Calculated properties

At the DFT (r2SCAN) level, HfZr2NiPt2Al3 (Amm2) shows a volume per atom of 17 Å³ per atom.